Computed values

Compound & Symmetry & System & Method & Remark & Lowest stable net charge [e] \\
\hline
hexagonal La2O3 & P-3m1 & H on O's site, on the 1a site with 6 La + 6 O neighbours at a mean 2.94 Å & r2SCAN with HSE06 band edges & a further charge may be stable; this method missed its lab check & 0.00 \\